an extra In atom in amorphous La2Si2O7 (charge +2, mean over cells' lowest sites) was studied in r2SCAN (remark: a learned potential made the glass), where its QTAIM charge of In equals 1.36 e and its net spin moment equals 1 μB.
Within r²SCAN+rVV10, the band of the C-H stretch of CH3 bonded to Al and Hf (the lower in wavenumber of 2 such; one mode per cell) at the reacting site after the step O-H* + AlMe3 → O-AlMe2* + CH4 on hydroxylated (-111)-oriented monoclinic HfO2 surface with 2.3 × 10¹⁴ terminal and 2.3 × 10¹⁴ bridging OH per cm² (1.3 nm² cell) (remark: the product may have lower forms) is found to have a mean length of the bonds involved in the stretch of 1.105 Å and a Cartesian harmonic force constant k coupling the two atoms along their bond of 27.6 eV/Å².